{"formula": "diamond cubic Si", "sg": "Fd-3m", "case": "Sb on Si's site next to interstitial C, net spin 1 μB at charge 0 and 0 μB at charge -1", "xc": "HISS", "mass-weighted displacement ΔQ between the charge states (0/-1) [amu^½ Å]": 3.82, "largest displacement of an atom between the charge states (0/-1) [Å]": 0.31}
{"formula": "ZB GaAs", "case": "silver-on-gallium substitution (AgGa), μ_tot(q = 0) = 2 μB, μ_tot(q = -1) = 1 μB", "xc": "r2SCAN", "mass-weighted displacement ΔQ between the charge states (0/-1) [amu^½ Å]": 1.72, "largest displacement of an atom between the charge states (0/-1) [Å]": 0.06}
{"formula": "ordered Hf0.5Zr0.5O2", "sg": "#7", "case": "lanthanum-on-hafnium substitution (LaHf), μ_tot(q = +1) = 2 μB, μ_tot(q = 0) = 1 μB", "xc": "HSE06", "remark": "the same atoms are lower as another defect", "mass-weighted displacement ΔQ between the charge states (+1/0) [amu^½ Å]": 3.22, "largest displacement of an atom between the charge states (+1/0) [Å]": 0.24}
{"formula": "interstitial hydrogen near the interface between GeO2 and Ge(001)", "case": "1.9 Å from interface 2 in a-GeO2, bonded to 1 O for q = +1 and to 1 Ge for q = -1", "xc": "HSE06", "remark": "one site in one model; one charge is only metastable; its rebonding leaves an atom further out short of a bond; this method missed its lab check; includes rebonding", "mass-weighted displacement ΔQ between the charge states (+1/-1) [amu^½ Å]": 15.8}